Crystal	Space group	Case	Method	Result
In3Ga3Se2Te4	#8	-	r2SCAN+D3(BJ)	mean spacing of the layers 7.638 Å
tantalum diselenide	#194	isolated sheet, layer count 3	PBE+D3(BJ)	density of states at the Fermi level 0.911 states/eV per atom
CuSe2	Pa-3	(001) surface, 12.1 Å film	PBEsol	work function 5.0 eV
LaNbO4	I41/a	(001) surface, 5.9 Å film	PBE	ionization energy 6.8 eV